DFT results

Formula, Theory, "κ_Eckart (highest TS, 100 °C)", "κ_Eckart (highest TS, 200 °C)", "κ_Eckart (highest TS, 300 °C)", "κ_Eckart (highest TS, 400 °C)"
homogeneous gas reaction in which ScBr3 and SiCl(CH3)3 swap ligands to yield ScBr2Cl and SiBr(CH3)3, ωB97M-V//ωB97X-D3(BJ), 1, 1, 1, 1
gas-phase insertion Pt(MeCp)(CH3)3 + SiHCl → Pt(SiHClCH3)(MeCp)(CH3)2, ωB97M-V//ωB97X-D3(BJ), 1, 1, 1, 1
the gas-phase abstraction Mo((CH3)3CN)2(N(CH3)2)2 + OH → Mo(CH3C(CH2)(CH3)N)((CH3)3CN)(N(CH3)2)2 + H2O, ωB97M-V//ωB97X-D3(BJ), 1, 1, 1, 1
homogeneous gas reaction in which MoO2Br2 and GeH4 swap ligands to yield MoH(O)2Br and GeH3Br, ωB97M-V//ωB97X-D3(BJ), 1, 1, 1, 1